Computed values

## CdSrF<sub>4</sub> in I4<sub>1</sub>/a
DFT-r2SCAN results
Cd 4d PDOS per atom integrated over occupied states: 10
DOS-weighted average of E − E<sub>VBM</sub> over occupied Cd 4d states: -4.60 eV
F 2p PDOS per atom integrated over occupied states: 5.8
DOS-weighted average of E − E<sub>VBM</sub> over occupied F 2p states: -1.22 eV

## K<sub>2</sub>BiI<sub>5</sub>O<sub>15</sub> in Aem2
DFT-r2SCAN results
I 5p PDOS per atom integrated over occupied states: 2.2
DOS-weighted average of E − E<sub>VBM</sub> over occupied I 5p states: -5.04 eV
O 2p PDOS per atom integrated over occupied states: 5.0
DOS-weighted average of E − E<sub>VBM</sub> over occupied O 2p states: -2.32 eV

## SnPt<sub>3</sub>Sc<sub>2</sub> in P-3m1
DFT-r2SCAN results
Sc 3d PDOS per atom integrated over occupied states: 1.8
occupied Sc 3d band center relative to the Fermi level: -3.05 eV
Pt 5d PDOS per atom integrated over occupied states: 9.1
occupied Pt 5d band center relative to the Fermi level: -3.60 eV
Sn 5s PDOS per atom integrated over occupied states: 1.4
occupied Sn 5s band center relative to the Fermi level: -8.25 eV

## Tl3Ca2UTe6 in C2/m
r2SCAN+rVV10 results
Tl 6s PDOS per atom integrated over occupied states: 1.9
DOS-weighted average of E − E<sub>VBM</sub> over occupied Tl 6s states: -4.59 eV
Tl 6p PDOS per atom integrated over occupied states: 1.1
U 6d PDOS per atom integrated over occupied states: 2.7
U 5f PDOS per atom integrated over occupied states: 2.9
DOS-weighted average of E − E<sub>VBM</sub> over occupied U 5f states: -0.84 eV

## HfSe<sub>3</sub>O<sub>9</sub> in Cc
DFT-r2SCAN results
Hf 5d PDOS per atom integrated over occupied states: 1.7
DOS-weighted average of E − E<sub>VBM</sub> over occupied Hf 5d states: -3.80 eV
Se 4p PDOS per atom integrated over occupied states: 1.8
DOS-weighted average of E − E<sub>VBM</sub> over occupied Se 4p states: -5.10 eV
O 2p PDOS per atom integrated over occupied states: 4.8
DOS-weighted average of E − E<sub>VBM</sub> over occupied O 2p states: -2.51 eV

## Al<sub>2</sub>AuHf<sub>2</sub> in P4/mbm
DFT-r2SCAN results
Hf 5d PDOS per atom integrated over occupied states: 3.1
occupied Hf 5d band center relative to the Fermi level: -2.18 eV
Au 5d PDOS per atom integrated over occupied states: 9.5
occupied Au 5d band center relative to the Fermi level: -5.77 eV
Al 3p PDOS per atom integrated over occupied states: 2.4
occupied Al 3p band center relative to the Fermi level: -3.42 eV

## Ga<sub>3</sub>Ir<sub>4</sub>ScLa<sub>2</sub> in P-4m2
DFT-r2SCAN results
Ir 5d PDOS per atom integrated over occupied states: 8.1
occupied Ir 5d band center relative to the Fermi level: -2.59 eV
Ga 4s PDOS per atom integrated over occupied states: 1.2
occupied Ga 4s band center relative to the Fermi level: -7.11 eV
Ga 4p PDOS per atom integrated over occupied states: 2.2
occupied Ga 4p band center relative to the Fermi level: -3.18 eV

## C<sub>12</sub>H<sub>10</sub>CuN<sub>2</sub>O<sub>8</sub> in P-1
r2SCAN+rVV10 results
N 2p PDOS per atom integrated over occupied states: 3.5
DOS-weighted average of E − E<sub>VBM</sub> over occupied N 2p states: -5.09 eV
H 1s PDOS per atom integrated over occupied states: 0.5
DOS-weighted average of E − E<sub>VBM</sub> over occupied H 1s states: -7.06 eV
Cu 3d PDOS per atom integrated over occupied states: 9.2
DOS-weighted average of E − E<sub>VBM</sub> over occupied Cu 3d states: -2.20 eV

## Sn4(C2O4)(PO4)2 in P21/c
DFT-r2SCAN results
P 3p PDOS per atom integrated over occupied states: 1.1
DOS-weighted average of E − E<sub>VBM</sub> over occupied P 3p states: -6.09 eV
O 2p PDOS per atom integrated over occupied states: 4.9
DOS-weighted average of E − E<sub>VBM</sub> over occupied O 2p states: -4.18 eV

## Ru<sub>3</sub>Mn in P6<sub>3</sub>/mmc
DFT-r2SCAN results
Mn 3d PDOS per atom integrated over occupied states: 5.5
occupied Mn 3d band center relative to the Fermi level: -3.02 eV
Ru 4d PDOS per atom integrated over occupied states: 7.2
occupied Ru 4d band center relative to the Fermi level: -3.11 eV

## Mn<sub>8</sub>AgLa<sub>7</sub>O<sub>24</sub> in Pm-3m
r2SCAN+U results
Mn 3d PDOS per atom integrated over occupied states: 4.9
occupied Mn 3d band center relative to the Fermi level: -4.67 eV
O 2p PDOS per atom integrated over occupied states: 4.9
occupied O 2p band center relative to the Fermi level: -4.25 eV

## Ni<sub>4</sub>La<sub>2</sub>Ge<sub>3</sub>P in P4mm
DFT-r2SCAN results
Ge 4s PDOS per atom integrated over occupied states: 1.4
occupied Ge 4s band center relative to the Fermi level: -9.02 eV
Ge 4p PDOS per atom integrated over occupied states: 3.0
occupied Ge 4p band center relative to the Fermi level: -3.25 eV
P 3p PDOS per atom integrated over occupied states: 3.7
occupied P 3p band center relative to the Fermi level: -4.26 eV

## CrAlCu<sub>2</sub>O<sub>4</sub> in P-3m1
r2SCAN+U results
Cu 3d PDOS per atom integrated over occupied states: 9.6
DOS-weighted average of E − E<sub>VBM</sub> over occupied Cu 3d states: -1.68 eV
Al 3p PDOS per atom integrated over occupied states: 0.7
DOS-weighted average of E − E<sub>VBM</sub> over occupied Al 3p states: -5.88 eV
Cr 3d PDOS per atom integrated over occupied states: 4.1
DOS-weighted average of E − E<sub>VBM</sub> over occupied Cr 3d states: -3.07 eV

## Hf6AuSn in Pm-3
DFT-r2SCAN results
Hf 5d PDOS per atom integrated over occupied states: 3.1
occupied Hf 5d band center relative to the Fermi level: -1.57 eV
Au 5d PDOS per atom integrated over occupied states: 9.4
occupied Au 5d band center relative to the Fermi level: -5.20 eV
Sn 5s PDOS per atom integrated over occupied states: 1.2
occupied Sn 5s band center relative to the Fermi level: -8.44 eV

## Sn<sub>3</sub>AuLa<sub>5</sub> in P6<sub>3</sub>/mcm
DFT-r2SCAN results
La 5d PDOS per atom integrated over occupied states: 2.1
occupied La 5d band center relative to the Fermi level: -1.72 eV
La 4f PDOS per atom integrated over occupied states: 0.1
occupied La 4f band center relative to the Fermi level: -1.34 eV
Au 5d PDOS per atom integrated over occupied states: 9.6
occupied Au 5d band center relative to the Fermi level: -4.96 eV

## Fe<sub>6</sub>CuBa<sub>7</sub>F<sub>34</sub> in C2/m
r2SCAN+U results
F 2p PDOS per atom integrated over occupied states: 5.7
DOS-weighted average of E − E<sub>VBM</sub> over occupied F 2p states: -2.49 eV

## USc<sub>3</sub>Ba<sub>4</sub>O<sub>12</sub> in Im-3m
DFT-r2SCAN results
Ba 5p PDOS per atom integrated over occupied states: 5.9
occupied Ba 5p band center relative to the Fermi level: -10.89 eV
Sc 3d PDOS per atom integrated over occupied states: 1.2
occupied Sc 3d band center relative to the Fermi level: -2.09 eV
U 6d PDOS per atom integrated over occupied states: 1.9
occupied U 6d band center relative to the Fermi level: -3.82 eV

## Ga<sub>4</sub>In<sub>3</sub>AuBa<sub>2</sub> in P-4m2
DFT-r2SCAN results
In 5p PDOS per atom integrated over occupied states: 2.3
occupied In 5p band center relative to the Fermi level: -3.16 eV
Ga 4s PDOS per atom integrated over occupied states: 1.2
occupied Ga 4s band center relative to the Fermi level: -6.19 eV
Ga 4p PDOS per atom integrated over occupied states: 2.3
occupied Ga 4p band center relative to the Fermi level: -2.80 eV

## Cs4CuSb2Cl12 in C2/m
r2SCAN+U+rVV10 results
Cs 5p PDOS per atom integrated over occupied states: 6.0
DOS-weighted average of E − E<sub>VBM</sub> over occupied Cs 5p states: -7.25 eV
Cu 3d PDOS per atom integrated over occupied states: 9.5
DOS-weighted average of E − E<sub>VBM</sub> over occupied Cu 3d states: -3.28 eV
Sb 5s PDOS per atom integrated over occupied states: 1.9
DOS-weighted average of E − E<sub>VBM</sub> over occupied Sb 5s states: -7.69 eV

## Ga<sub>3</sub>PtHf<sub>4</sub> in Pmm2
DFT-r2SCAN results
Hf 5d PDOS per atom integrated over occupied states: 3.0
occupied Hf 5d band center relative to the Fermi level: -2.17 eV
Pt 5d PDOS per atom integrated over occupied states: 8.7
occupied Pt 5d band center relative to the Fermi level: -4.39 eV
Ga 4s PDOS per atom integrated over occupied states: 1.0
occupied Ga 4s band center relative to the Fermi level: -7.02 eV

## CuRh<sub>2</sub>Mg<sub>3</sub>Y<sub>3</sub> in P-62m
DFT-r2SCAN results
Y 4d PDOS per atom integrated over occupied states: 2.2
occupied Y 4d band center relative to the Fermi level: -2.08 eV
Rh 4d PDOS per atom integrated over occupied states: 8.6
occupied Rh 4d band center relative to the Fermi level: -2.32 eV
Cu 3d PDOS per atom integrated over occupied states: 9.8
occupied Cu 3d band center relative to the Fermi level: -3.31 eV

## BaNiIrZn in R3m
DFT-r2SCAN results
Ba 5p PDOS per atom integrated over occupied states: 6.0
occupied Ba 5p band center relative to the Fermi level: -13.91 eV
Ni 3d PDOS per atom integrated over occupied states: 8.9
occupied Ni 3d band center relative to the Fermi level: -1.86 eV
Ir 5d PDOS per atom integrated over occupied states: 8.5
occupied Ir 5d band center relative to the Fermi level: -2.45 eV

## Cu<sub>2</sub>RbFrTe<sub>2</sub> in Cm
r2SCAN+rVV10 results
Te 5p PDOS per atom integrated over occupied states: 5.0
DOS-weighted average of E − E<sub>VBM</sub> over occupied Te 5p states: -3.14 eV

## BaZnSi in P-6m2
DFT-r2SCAN results
Ba 5p PDOS per atom integrated over occupied states: 6.0
occupied Ba 5p band center relative to the Fermi level: -13.88 eV
Zn 3d PDOS per atom integrated over occupied states: 10
occupied Zn 3d band center relative to the Fermi level: -7.49 eV
Si 3p PDOS per atom integrated over occupied states: 4.2
occupied Si 3p band center relative to the Fermi level: -1.92 eV

## AlGaZnTe<sub>2</sub>Se<sub>2</sub> in P1
r2SCAN+rVV10 results
Zn 3d PDOS per atom integrated over occupied states: 10
DOS-weighted average of E − E<sub>VBM</sub> over occupied Zn 3d states: -6.77 eV
Ga 4s PDOS per atom integrated over occupied states: 1.1
DOS-weighted average of E − E<sub>VBM</sub> over occupied Ga 4s states: -7.05 eV
Ga 4p PDOS per atom integrated over occupied states: 1.8
Al 3p PDOS per atom integrated over occupied states: 1.8

## In<sub>3</sub>Zr in Pm-3m
DFT-r2SCAN results
Zr 4d PDOS per atom integrated over occupied states: 3.2
occupied Zr 4d band center relative to the Fermi level: -2.36 eV
In 5s PDOS per atom integrated over occupied states: 1.1
occupied In 5s band center relative to the Fermi level: -6.10 eV
In 5p PDOS per atom integrated over occupied states: 2.0
occupied In 5p band center relative to the Fermi level: -3.94 eV

## zirconium ditelluride (ZrTe<sub>2</sub>) in C2/m
r2SCAN+rVV10 results
Zr 4d PDOS per atom integrated over occupied states: 2.9
Te 5s PDOS per atom integrated over occupied states: 1.8
occupied Te 5s band center relative to the Fermi level: -11.19 eV
Te 5p PDOS per atom integrated over occupied states: 4.4
occupied Te 5p band center relative to the Fermi level: -2.78 eV

## Al<sub>2</sub>Mg<sub>2</sub>Tm<sub>3</sub> in Cmmm
DFT-r2SCAN results
Tm 5d PDOS per atom integrated over occupied states: 2.4
occupied Tm 5d band center relative to the Fermi level: -1.41 eV
Al 3p PDOS per atom integrated over occupied states: 2.4
occupied Al 3p band center relative to the Fermi level: -2.50 eV

## Nb2IrPd2 in Immm
DFT-r2SCAN results
Nb 4d PDOS per atom integrated over occupied states: 4.1
occupied Nb 4d band center relative to the Fermi level: -2.72 eV
Ir 5d PDOS per atom integrated over occupied states: 7.9
occupied Ir 5d band center relative to the Fermi level: -3.22 eV
Pd 4d PDOS per atom integrated over occupied states: 9.2
occupied Pd 4d band center relative to the Fermi level: -3.56 eV

## C<sub>4</sub>H<sub>9</sub>N<sub>3</sub>O<sub>2</sub> in P2<sub>1</sub>/c
r2SCAN+rVV10 results
N 2p PDOS per atom integrated over occupied states: 3.8
DOS-weighted average of E − E<sub>VBM</sub> over occupied N 2p states: -4.93 eV

## Al<sub>2</sub>Eu<sub>2</sub>SrGe<sub>4</sub> in C2/m
DFT-r2SCAN results
Eu 5d PDOS per atom integrated over occupied states: 1.7
occupied Eu 5d band center relative to the Fermi level: -3.22 eV
Eu 4f PDOS per atom integrated over occupied states: 6.9
occupied Eu 4f band center relative to the Fermi level: -0.32 eV
Al 3p PDOS per atom integrated over occupied states: 1.9
occupied Al 3p band center relative to the Fermi level: -4.30 eV

## V<sub>2</sub>O<sub>4</sub>B in P2<sub>1</sub>/c
r2SCAN+U results
V 3d PDOS per atom integrated over occupied states: 3.3
occupied V 3d band center relative to the Fermi level: -2.19 eV
B 2p PDOS per atom integrated over occupied states: 1.0
occupied B 2p band center relative to the Fermi level: -7.84 eV
O 2p PDOS per atom integrated over occupied states: 5.0
occupied O 2p band center relative to the Fermi level: -5.94 eV